First-principles data

| Formula | System | Theory | Remark | Result |
|---|---|---|---|---|
| MgZnO2 (Pmc21) with H on 6.25% of the O sites (2.6×10²¹ cm⁻³) | ordered alloy, periodic array of neutral dopants, site beside 2 Mg and 2 Zn, at the undoped r2SCAN lattice, site symmetry m, no spin-orbit coupling | TASK on r2SCAN geometries | the same calculation in HSE06 missed its lab check; another form is close in energy, and other methods may prefer it | theoretical change in E_g on adding as many electrons to the undoped host in jellium -0.184 eV; increase in the optical gap ΔE_g,opt (undoped host, equal electron density in jellium) 1.350 eV; electron optical effective mass (undoped host, same electron concentration, jellium background) 0.593 m0; unscreened plasma frequency of the undoped host with the same number of electrons in a jellium background 2.48 eV |
| Si36O75H6 model of amorphous SiO2 with a 1:6 OH-to-Si ratio | reaction Si-O + CH3OH → Si-OCH3 + H-O of one molecule with one Si-O bond, at one 1.64 Å bond picked as typical, with the attacked Si bonded to 4 O, and the leaving O to 2 Si at an angle of 132° to the bond | r2SCAN on r2SCAN+rVV10 geometries | the same calculation in r2SCAN+rVV10 missed its lab check on reaction energies; the glass is a bond-switching model; includes a lasting rearrangement of the glass | net reaction energy E_rxn (reference: molecule in vacuum and empty glass matrix, negative values favorable) 1.06 eV |